crystal; space group; case; experimental value; method; remark; result
N2TiW; P-6m2, No. 187; -1% (0001) biaxial strain; -; PBEsol; -; "mean Fermi velocity ⟨vF⟩ 2.357 10⁵ m/s; strain energy 4.644 meV per atom; direction-averaged in-plane stress σip (positive for tension) -7.709 GPa"
AuSn2; Fm-3m, No. 225; -; -; PBEsol+SOC; doubtful; mean Fermi velocity ⟨vF⟩ 8.750 10⁵ m/s
LiMg; P4/mmm, No. 123; -; -; LDA (VWN); doubtful; mean Fermi velocity ⟨vF⟩ 9.022 10⁵ m/s
AuCdLiSn; F-43m, No. 216; in the LiInAuSn lattice; -; r2SCAN; doubtful; mean Fermi velocity ⟨vF⟩ 10.35 10⁵ m/s
WNi; P4/mmm; -3.6% biaxial strain in the (001) plane; -; PBE; -; "mean Fermi velocity ⟨vF⟩ 3.946 10⁵ m/s; strain energy 40.67 meV per atom; direction-averaged in-plane stress σip (positive for tension) -13.79 GPa"
Pt2SbAs; P-6m2; +2% biaxial strain in the (0001) plane, other dimensions held; -; PBEsol; -; "mean Fermi velocity ⟨vF⟩ 7.127 10⁵ m/s; strain energy 14.43 meV per atom; direction-averaged in-plane stress σip (positive for tension) 5.772 GPa"
HfN2Nb; P4/mmm, No. 123; -; -; PBEsol; doubtful; mean Fermi velocity ⟨vF⟩ 8.636 10⁵ m/s
BiNaTe2; P4/mmm, No. 123; -; -; r2SCAN; -; mean Fermi velocity ⟨vF⟩ 3.331 10⁵ m/s
InAs; P4/nmm; -; -; LDA; -; mean Fermi velocity ⟨vF⟩ 5.186 10⁵ m/s
ordered AlAs0.5Sb0.5; P4/mmm, No. 123; under an applied pressure of 4 GPa; -; r2SCAN; doubtful; mean Fermi velocity ⟨vF⟩ 6.171 10⁵ m/s
Pt; Fm-3m; -; shear modulus = 64 GPa (approximate, depends on sample preparation), Young's modulus = 170 GPa (fcc, 293 K), Poisson's ratio = 0.39 (298 K, annealed), longitudinal speed of sound = 3.96 km/s (polycrystal, 293 K); PBE; -; "mean Fermi velocity ⟨vF⟩ 4.140 10⁵ m/s; shear modulus (VRH average) 54.36 GPa; E_VRH 152.2 GPa; total energy relative to the hexagonal close-packed (A3) phase -57.77 meV per atom; Poisson's ratio νH in the Hill approximation 0.400; longitudinal acoustic velocity (polycrystalline average) 3.957 km s⁻¹"
PW; P6_3mc, No. 186; -; -; PBEsol; doubtful; mean Fermi velocity ⟨vF⟩ 4.466 10⁵ m/s